Simulation summary

Q: What does DFT-r2SCAN give for VHf2SeS5 in Cm (remark: doubtful: it includes the strain energy of another functional's geometry)?
A: The ΔE_mix vs. P-31m VHf2Se6 and P-31m VHf2S6 is -2.298 meV/atom.